Calculated properties

[r2SCAN+SOC] Ba2Pt3 in C2/c, neutral Pt interstitial, 30-atom cell, Ba-rich (remark: doubtful: it includes the strain energy of another functional's geometry): defect formation enthalpy ΔH_f = 2.84 eV
[r2SCAN+rVV10] hafnium titanium chromium nitride Hf2TiCrN4 in I-4m2, (100) face, 8.8 Å thick film (remark: doubtful: it includes the strain energy of another functional's geometry): surface formation energy = 1.61 J/m^2